DFT results

silanol-terminated SiO2 (α-cristobalite, (101) face) with 4.9 single ≡Si–OH sites per nm², surface Si atom (bonded to 3 O, and to F of the adsorbate; 1.8 Å below the adsorbate-free surface's top heavy atom) beside reacted PF5 (split into F4HOP (with OH from the slab, with no bond to the surface) and F (on Si)), coverage 0.61 per nm² by PBEsol ΔSCF on r2SCAN+rVV10 geometries (remark: its lab check passed, but had no case like this; other products may be lower) → binding energy Eb of the silicon 2p3/2 level with respect to the vacuum level of the surface without adsorbates (calibrated to one measured line) 108.79 eV, Si 2p3/2 binding energy shift relative to the substrate peak 0.39 eV
clean Si(100)-p(2×2) with buckled dimers, surface Si atom (bonded to 3 Si, and to Cl of the adsorbate; 0.4 Å below the adsorbate-free surface's top heavy atom; one of 2 alike) beside intact adsorbed ZrCl4, coverage 0.85 per nm² by HSE06 ΔSCF on r2SCAN+rVV10 geometries (remark: its lab check passed, but had no case like this; partly dissociated, with a bond stretched by over 18%; at best metastable, as a reacted form is lower) → binding energy Eb of the silicon 2p3/2 level with respect to the vacuum level of the surface without adsorbates (calibrated to one measured line) 105.38 eV, Si 2p3/2 binding energy shift relative to the substrate peak 1.08 eV
clean NiSi(010) slab (Miller indices referred to the Pnma cell with b shortest), surface Si atom (bonded to 4 Ni and Si, and to O of the adsorbate; 0.2 Å above the adsorbate-free surface's top heavy atom) beside intact adsorbed N2O, coverage 0.89 per nm² by PBEsol ΔSCF on r2SCAN+rVV10 geometries (remark: its lab check passed, but had no case like this; the thin slab distorts; the surface is metastable, as it has a lower form; at best metastable, as a reacted form is lower; a bond of the surface opens) → Si 2p3/2 core-level binding energy relative to EF (calibrated against one experimental peak) 99.95 eV, Si 2p3/2 binding energy shift relative to the substrate peak 0.18 eV
β-Si3N4(10-10) (4.5 NH2/nm², 4.5 NH/nm²), surface Si atom (bonded to 4 N; 1.7 Å below the surface's top heavy atom; one of 6 alike) by r2SCAN ΔSCF on r2SCAN+rVV10 geometries (remark: its lab check passed, but had no case like this) → Si 2p3/2 binding energy (referenced to the vacuum level, calibrated to one measured line) 105.68 eV, Si 2p3/2 binding energy shift relative to the substrate peak 0.11 eV, Si 2p3/2 XPS shift due to initial-state effects, measured from the substrate's own peak -0.01 eV, screening component of the substrate-referenced silicon 2p3/2 binding-energy shift 0.12 eV
bare C54-TiSi2(001), surface Si atom (bonded to 2 Si and 4 Ti, and to S of the adsorbate; 0.2 Å above the adsorbate-free surface's top heavy atom) beside reacted SF6 (split into F3S (on Si) and 3 × F (on Ti)), coverage 0.64 per nm² by PBEsol ΔSCF on r2SCAN+rVV10 geometries (remark: its lab check passed, but had no case like this; the thin slab distorts; the surface is metastable, as it has a lower form; other products may be lower) → Si 2p3/2 core-level binding energy relative to EF (calibrated against one experimental peak) 99.39 eV, Si 2p3/2 binding energy shift relative to the substrate peak 0.23 eV
(111)-oriented CoSi2 with a bare surface ending in the atomic planes Si, Co, Si, surface Si atom (bonded to 3 Co and 2 Si, and to F of the adsorbate; 0.2 Å below the adsorbate-free surface's top heavy atom) beside reacted SF4 (split into FS (on Co and Si) and 3 × F (on Si)), coverage 0.91 per nm² by PBEsol ΔSCF on r2SCAN+rVV10 geometries (remark: its lab check passed, but had no case like this; other products may be lower) → Si 2p3/2 core-level binding energy relative to EF (calibrated against one experimental peak) 100.15 eV, Si 2p3/2 binding energy shift relative to the substrate peak 0.58 eV